{"formula": "intermetallic Nb5Mo3", "sg": "P4/mmm", "xc": "PBEsol", "remark": "doubtful: it relaxed to a cell whose proportions differ from the given one's by over 8%", "formation energy [eV/atom]": -0.11}
{"formula": "TiMoPtSi3 (titanium molybdenum platinum silicide)", "sg": "Amm2", "xc": "vdW-DF3-opt1", "remark": "doubtful: it includes the strain energy of another functional's geometry", "formation energy [eV/atom]": -0.40}
{"formula": "ordered Ti2PtSi1.5Ge0.5", "sg": "Amm2", "xc": "N12", "formation energy [eV/atom]": -1.03}
{"formula": "C6H2Al2Cl2O4", "sg": "P-1", "xc": "rVV10", "formation energy [eV/atom]": -1.01}
{"formula": "C1 Ge2 Si7", "sg": "Imm2", "xc": "MACE-MPA-0 (machine-learned potential)", "formation energy [eV/atom]": 0.19}
{"formula": "Rh2NiCu2Al5", "sg": "Cm", "xc": "optB86b-vdW", "remark": "doubtful: it includes the strain energy of another functional's geometry", "formation energy [eV/atom]": -0.54}
{"formula": "Mn2CoGe (manganese cobalt germanide)", "sg": "F-43m", "xc": "LDA", "remark": "doubtful: it includes the strain energy of another functional's geometry", "formation energy [eV/atom]": 0.11}
{"formula": "Ba4NiBiO8 (barium nickel bismuth oxide)", "sg": "Cmmm", "xc": "BLYP", "remark": "doubtful: it includes the strain energy of another functional's geometry", "formation energy [eV/atom]": -2.08}